Within r²SCAN, an O vacancy near an interface of the ZrO2/SiO2/Si(001) stack (a-SiO2, 2.7 Å from interface 3, the 2nd SiO2/ZrO2 interface, 1 Si + 1 Zr nearest neighbours) (remark: one site in one model; the same calculation in HSE06 missed its lab check) is found to have a transition level above valence band of Si (+1/0) of 0.22 eV. The reaction La-O + NH3 → La-NH2 + H-O of one molecule with one La-O bond in amorphous La2Si2O7 (at one 2.68 Å bond picked as typical, with the attacked La bonded to 7 O, and the leaving O to 1 Si and 3 La at angles of 88°, 102° and 105° to the bond) was studied in PBE0-D3(BJ) on r2SCAN+rVV10 geometries (remark: barely checked against measurements; a learned potential made the glass; other bonds change too; probably about 0.2 eV too low, to judge by coupled cluster on molecules; the search is unsure in glasses with a metal; a higher saddle may lie on the way), where its activation barrier (from the molecule's lowest state beside the bond) equals 0.89 eV. Within BEEF-vdW on rev-vdW-DF2 geometries, an ordered monolayer of the phosphonic acid C8H19O3P (R-PO(OH)2 → RPO3* + H2, R = octyl) on (111) face of bare platinum (molecular coverage 5 nm⁻², 1 per periodic cell) (remark: this kind of calculation missed its lab check; such changes were mostly too negative) is found to have a change in work function on coating of -1.53 eV. A substitutional Pt atom (Pt_C) in cubic carbon (space group Fd-3m) (charge +1, spin 1/2, about C3v symmetry, nucleus: Pt with 7 C at 1.86 to 2.52 Å, part of the defect, 1.86 Å from the atom with the most spin) was studied in r2SCAN on HSE06 geometries (remark: transition-metal guests' couplings missed their lab check; much of the isotropic part may be the PAW potential's error; the orbital term is left out, and may be large; in a test radical the isotropic part was over 25% off the all-electron value), where its isotropic ¹⁹⁵Pt hyperfine coupling a equals -238 MHz. the product complex of the gas-phase silylation MoHCp(CO)3 + SiH4 → MoH(SiH3)(CO)3 + CpH (S = 0) was studied in r2SCAN-D4//ωB97X-D3(BJ) (remark: not checked against measurements), where its enthalpy at 298 K relative to the separated reactants equals 64.3 kJ/mol. the elementary step cyclo[CCH2CH2CHCHCH2CH2CH]* → cyclo[CCCH2CH2CHCHCH2CH2]* + H* on the Ir(100) surface was studied in optB88-vdW//rev-vdW-DF2 (remark: the same calculation in rev-vdW-DF2 missed its lab check), where its activation barrier from the adsorbed reactant equals 0.16 eV. Within PBEsol, In migration by the vacancy mechanism in CaF2 (space group Fm-3m) (path: the lowest for long-range travel, on Ca's site, paired with a vacancy of Ca, charge -1) (remark: not checked against measurements) is found to have a migration barrier of 2.27 eV, a migration volume (positive if pressure raises the barrier) of 18.5 Å³, a slope of the migration barrier with tensile biaxial strain in the (001) plane (minimum over orientations) of -189 meV/%, a slope of the migration barrier with tensile biaxial strain in the (001) plane (maximum over orientations) of -80 meV/%, a slope of the migration barrier with tensile strain under uniaxial stress along [110] (minimum over orientations) of -74 meV/% and a slope of the migration barrier with tensile strain under uniaxial stress along [110] (maximum over orientations) of 33 meV/%. Within r2SCAN+rVV10, the band of the skeletal bend at CH bonded to two C and Ru (mixed with the bend of CH bonded to two C and Ru; skeletal bend at Ru bonded to two C and 9 Ru; the higher in wavenumber of 2 such; one mode per cell) at the reacting site after the step C5H5* → C5H4* + H* (earlier: Cp is adsorbed alone) on clean (0001) surface of ruthenium (1.0 nm² supercell) (remark: not checked against measurements; the product may have lower forms) is found to have an infrared intensity (per cell, field normal to the surface) of 0.0 km/mol.